r2SCAN+rVV10 with HSE06 band edges predicts that an orthorhombic MoP2(010) contact to orthorhombic Zn2SnO4(011) [spinel (111)] (remark: this method failed a lab check: a barrier's change between two metals on one substrate) has an electron barrier of 0.0984 eV and a hole barrier of 2.72 eV.
r2SCAN+rVV10 with HSE06 band edges gives a tetragonal CuAl2(101) contact to hexagonal MgMoN2(10-12) (remark: this method failed a lab check: a barrier's change between two metals on one substrate) an electron barrier of 1.09 eV and a hole barrier of 0.191 eV.